Simulation summary

Crystal; Space group; Theory; Remark; E_form [eV per atom]
Fe1 In1 Mn6 O2; Fm3̄m; BLYP; doubtful: it includes the strain energy of another functional's geometry; -0.4